r2SCAN+rVV10 gives a gain peak (mostly the Si-O stretch of O bonded to Al and Si) in the infrared difference spectrum (after less before, reacting groups only, field normal to the surface, 20 cm-1 line width) of the step Al-O-H* + Hf(NMe2)4 → Al-O-Hf(NMe2)3* + HNMe2 (earlier: AlMe3 monomer binds at O-H and loses Me as CH4, then H2O replaces the grafted group's Me with OH, releasing CH4 (twice)) on α-cristobalite SiO₂(101) surface with 4.9 single silanol groups per nm² (1.6 nm² cell) (remark: such values missed their lab check in r2SCAN+rVV10; the product may have lower forms) an ω_harm of 1106 cm⁻¹.